Formula & Case & Theory & Remark & Result \\
\hline
Ru(0001) (clean) & band of the in-plane vibration of H bonded to three Ru (2 modes per cell) at the reacting site before the step Cl* + H* → HCl (earlier: HCl dissociates at a bond to H), 1.0 nm² cell & r2SCAN+rVV10 & such values missed their lab check in r2SCAN+rVV10 & position of the band's lowest-lying mode in the harmonic approximation 791 1/cm; ν̃_harm of the band's highest-wavenumber component 813 1/cm \\
clean monoclinic HfO2(-111) surface & band of the rock of CH3 bonded to N (the 2nd highest in wavenumber of 3 such; 3 modes per cell) at the reacting site after the step SiMe3(NMe2) → SiMe3* + NMe2*, 1.3 nm² cell & r2SCAN+rVV10 & such values missed their lab check in r2SCAN+rVV10; the product may have lower forms & position of the band's lowest-lying mode in the harmonic approximation 1117 1/cm; ν̃_harm of the band's highest-wavenumber component 1141 1/cm \\
hydroxylated α-Al2O3(0001) with a bridging OH density of 15.3 nm⁻² & band of the O-H stretch of hydrogen-bonded OH bonded to two Al (7 modes per cell), 1.4 nm² cell & r2SCAN+rVV10 & such values missed their lab check in r2SCAN+rVV10 & position of the band's lowest-lying mode in the harmonic approximation 3577 1/cm; ν̃_harm of the band's highest-wavenumber component 3590 1/cm \\
bare Si(100), with buckled dimers (p(2×2)) & band of the antisymmetric C-H stretch of CH3 bonded to Si (6 modes per cell) at the reacting site after the step SiMe3Cl → SiMe3* + Cl*, 1.2 nm² cell & r2SCAN+rVV10 & the product may have lower forms & position of the band's lowest-lying mode in the harmonic approximation 3081 1/cm; ν̃_harm of the band's highest-wavenumber component 3104 1/cm \\
hydroxylated α-cristobalite SiO2(101) (single silanols, 4.9 OH/nm²) & band of the bend of OH bonded to Si (mixed with the Si-O stretch of OH bonded to Si; the lower in wavenumber of 2 such; 4 modes per cell) at the reacting site before the step O-H* + SiMe3Cl → O-SiMe2Cl* + CH4, 1.6 nm² cell & r2SCAN+rVV10 & such values missed their lab check in r2SCAN+rVV10 & position of the band's lowest-lying mode in the harmonic approximation 901 1/cm; ν̃_harm of the band's highest-wavenumber component 921 1/cm; harmonic vibrational frequency for an electric field normal to the surface 921 1/cm; IR frequency in the harmonic approximation, with the E-field along the surface 911 1/cm \\
β-Si3N4(0001) with 6.0 NH2 and 6.0 NH per nm² & band of the C-H stretch of CH bonded to two C and Hf (5 modes per cell) at the reacting site after the step N-H* + HfCp(NMe2)3 → N-Hf(C5H5)(NMe2)2* + HNMe2, 1.5 nm² cell & r2SCAN+rVV10 & such values missed their lab check in r2SCAN+rVV10; the product may have lower forms & position of the band's lowest-lying mode in the harmonic approximation 3193 1/cm; ν̃_harm of the band's highest-wavenumber component 3247 1/cm \\
4H-SiC(000-1) with bilayer steps and hydrogen termination & band of the Si-H stretch of SiH3 bonded to Si (3 modes per cell) at the reacting site after the step SiH2(g) + H* → SiH3* (at a surface Si atom at a step's edge; with very narrow terraces), 2.6 nm² cell & r2SCAN+rVV10 & the product may have lower forms & position of the band's lowest-lying mode in the harmonic approximation 2177 1/cm; ν̃_harm of the band's highest-wavenumber component 2198 1/cm; harmonic vibrational frequency for an electric field normal to the surface 2180 1/cm; IR frequency in the harmonic approximation, with the E-field along the surface 2190 1/cm \\
H-passivated Ge(100)-2×1 surface made up of H–Ge–Ge–H dimers & band of the antisymmetric C-H stretch of CH3 bonded to N (the higher in wavenumber of 2 such; 3 modes per cell) at the reacting site after the step Ge-H* + Hf(NMe2)4 → Ge-Hf(NMe2)3* + HNMe2, 1.3 nm² cell & r2SCAN+rVV10 & the product may have lower forms & position of the band's lowest-lying mode in the harmonic approximation 3078 1/cm; ν̃_harm of the band's highest-wavenumber component 3086 1/cm \\
hydroxylated β-Ga2O3(010), with 5.8 terminal OH and 5.8 bridging OH per nm² & band of the bend of OH bonded to two Ga (the 3rd highest in wavenumber of 6 such; 2 modes per cell), 1.4 nm² cell & r2SCAN+rVV10 & such values missed their lab check in r2SCAN+rVV10; noisy force constants & position of the band's lowest-lying mode in the harmonic approximation 1099 1/cm; ν̃_harm of the band's highest-wavenumber component 1105 1/cm \\